Computed values

According to MACE-MPA-0 (machine-learned potential), the B4 magnesia(10$\bar{1}$0) surface (film thickness 14.3 Å) has a surface energy of 1.29 J m-2. As measured, MgO (Fm-3m) has a mean surface energy of 1 J/m² (298 K).

According to LDA, the B20 manganese monosilicide(001) surface (film thickness 6.7 Å) has a surface energy of 2.77 J m-2.